amorphous InGaZnO4 (cooled at 3 K/ps), O atom (neighbours Ga at 1.90 Å (which has 4 O), Ga at 1.92 Å (4 O), Zn at 1.98 Å (4 O), In at 2.39 Å (6 O)), defect-free, quenched sample 8 / r2SCAN ΔSCF (remark: not checked against measurements; a learned potential made the glass) / O 1s core-level binding energy shift relative to the O average in the defect-free film 0.88 eV